Crystal & Space group & System & Functional & Remark & Result \\
\hline
bare Pt(111) & - & surface Pt atom (bonded to H and 9 Pt; level with the adsorbate-free surface's top heavy atom; one of 4 alike) beside the adsorbed product of the step H2 → H* + H* (H2 dissociates at a bond to H), coverage 0.94 per nm² & r2SCAN+rVV10 & the program warned about the relaxation's electronic state; the product may have lower forms & Pt-H bond distance 1.85 Å; minimum Pt–Pt bond length 2.73 Å; longest Pt–Pt bond length 2.88 Å \\
InAl7N8 & Cm & Nb on Al's site, an ordered alloy, on the 4b site with 4 N neighbours at a mean 1.90 Å, with the pure elements as reservoirs & rev-vdW-DF2 with HSE06 band edges & not checked against measurements & formation energy for E$_{F}$ in the middle of the band gap 2.24 eV; energetically most favorable charge state, Fermi level halfway between VBM and CBM 2 e \\
GaP & - & Ir$_\text{Ga}$ center, spin-polarized, total moment 1 μB at charge state +1 and 0 μB at charge state 0 & HSE06 & the spin is unsure; other motions may carry the capture; such barriers missed their lab check, and real ones can be far lower & E$_{b}$ (Marcus), electron capture, q = +1 1.89 eV \\
β-Si$_{3}$N$_{4}$(0001) slab with 6.0 F atoms and 6.0 NH groups per nm² & - & recoil ejection of NH from the surface, kick 25° from the outward normal at a random open azimuth to the group NH as a whole, which has 2 N-Si bonds to the surface and whose N lies 1.32 Å below the highest atom, 1.50 nm² cell at 0 K & r2SCAN molecular dynamics & not checked against measurements; the threshold for a recoil of one of its atoms alone could be quite different & threshold recoil energy E$_{th}$ 11.2 eV; recoil-threshold to frozen-atom-removal energy ratio 1.47 \\